Within r2SCAN + SOC, holes in Ag2MgSnTe4 (space group I-42m) (remark: The undoped crystal's own electrons and holes change the coefficient by 10 μV/K or more up to 10¹⁹ per cm³ at 600 K and up to 10¹⁹ at 900 K, and the second set's often at heavier doping and lower temperature too. Those values, of which some even have their sign reversed, hang on the gap, and on giving electrons and holes the same relaxation time. r2SCAN usually makes a gap too narrow. HSE06 gives these bands a gap of 0.64 eV) is found to have a Seebeck coefficient at 300 K (doping 1e+18 per cm³) of 405 μV/K, a Seebeck coefficient at 300 K (doping 1e+19 per cm³) of 236 μV/K, a Seebeck coefficient at 300 K (doping 1e+20 per cm³) of 111 μV/K and a Seebeck coefficient at 300 K (doping 1e+21 per cm³) of 40 μV/K.
Free carriers (electrons) in HgBeTe2 (space group Cm) was studied in HSE06 + SOC, where its Seebeck coefficient at 300 K (doping 1e+18 per cm³) equals -375 μV/K, its Seebeck coefficient at 300 K (doping 1e+19 per cm³) equals -233 μV/K, its Seebeck coefficient at 300 K (doping 1e+20 per cm³) equals -124 μV/K and its Seebeck coefficient at 300 K (doping 1e+21 per cm³) equals -37 μV/K.
Hole carriers in orthorhombic Sr2ScGaO5 was studied in HSE06 + SOC, where its Seebeck coefficient at 300 K (doping 1e+18 per cm³) equals 612 μV/K, its Seebeck coefficient at 300 K (doping 1e+19 per cm³) equals 415 μV/K, its Seebeck coefficient at 300 K (doping 1e+20 per cm³) equals 224 μV/K and its Seebeck coefficient at 300 K (doping 1e+21 per cm³) equals 74 μV/K.
Free carriers (electrons) in 15R-zinc sulfide (space group R3m) was studied in r2SCAN + SOC, where its Seebeck coefficient at 300 K (doping 1e+20 per cm³) equals -31 μV/K.
Hole carriers in RuSi4P4 (space group P1) was studied in HSE06 + SOC, where its Seebeck coefficient at 300 K (doping 1e+18 per cm³) equals 606 μV/K, its Seebeck coefficient at 300 K (doping 1e+19 per cm³) equals 410 μV/K, its Seebeck coefficient at 300 K (doping 1e+20 per cm³) equals 225 μV/K and its Seebeck coefficient at 300 K (doping 1e+21 per cm³) equals 75 μV/K.
Within r2SCAN + SOC, free carriers (electrons) in KZnAs (space group P63/mmc) is found to have a Seebeck coefficient at 300 K (doping 1e+18 per cm³) of -223 μV/K, a Seebeck coefficient at 300 K (doping 1e+19 per cm³) of -78 μV/K and a Seebeck coefficient at 300 K (doping 1e+20 per cm³) of -31 μV/K.
Within r2SCAN + SOC, hole carriers in stannite-type CZTS (remark: The undoped crystal's own electrons and holes change the coefficient by 10 μV/K or more up to 10¹⁹ per cm³ at 600 K and up to 10²⁰ at 900 K, and the second set's often at heavier doping and lower temperature too. Those values, of which some even have their sign reversed, hang on the gap, and on giving electrons and holes the same relaxation time. r2SCAN usually makes a gap too narrow. HSE06 gives these bands a gap of 1.16 eV) is found to have a Seebeck coefficient at 300 K (doping 1e+18 per cm³) of 552 μV/K, a Seebeck coefficient at 300 K (doping 1e+19 per cm³) of 360 μV/K, a Seebeck coefficient at 300 K (doping 1e+20 per cm³) of 186 μV/K and a Seebeck coefficient at 300 K (doping 1e+21 per cm³) of 71 μV/K.
Within r2SCAN + SOC, holes in BaSnS2 (space group P21/c) is found to have a Seebeck coefficient at 300 K (doping 1e+18 per cm³) of 478 μV/K, a Seebeck coefficient at 300 K (doping 1e+19 per cm³) of 284 μV/K, a Seebeck coefficient at 300 K (doping 1e+20 per cm³) of 124 μV/K and a Seebeck coefficient at 300 K (doping 1e+21 per cm³) of 51 μV/K.
Hole carriers in Ba2SrB2S6 (space group C2/m) was studied in r2SCAN + SOC, where its Seebeck coefficient at 300 K (doping 1e+18 per cm³) equals 571 μV/K, its Seebeck coefficient at 300 K (doping 1e+19 per cm³) equals 374 μV/K, its Seebeck coefficient at 300 K (doping 1e+20 per cm³) equals 184 μV/K and its Seebeck coefficient at 300 K (doping 1e+21 per cm³) equals 56 μV/K.
Within HSE06 + SOC, hole carriers in Li2ZnSn (space group Fm-3m) is found to have a Seebeck coefficient at 300 K (doping 1e+18 per cm³) of 1 μV/K, a Seebeck coefficient at 300 K (doping 1e+19 per cm³) of 1 μV/K, a Seebeck coefficient at 300 K (doping 1e+20 per cm³) of 1 μV/K and a Seebeck coefficient at 300 K (doping 1e+21 per cm³) of 1 μV/K.
Within HSE06 + SOC, free carriers (electrons) in Na3BiO4 (space group P2/c) is found to have a Seebeck coefficient at 300 K (doping 1e+18 per cm³) of -383 μV/K, a Seebeck coefficient at 300 K (doping 1e+19 per cm³) of -195 μV/K and a Seebeck coefficient at 300 K (doping 1e+20 per cm³) of -61 μV/K.
Within HSE06 + SOC, electrons in YIn(PO4)2 (space group I-4m2) is found to have a Seebeck coefficient at 300 K (doping 1e+18 per cm³) of -412 μV/K, a Seebeck coefficient at 300 K (doping 1e+19 per cm³) of -221 μV/K and a Seebeck coefficient at 300 K (doping 1e+20 per cm³) of -74 μV/K.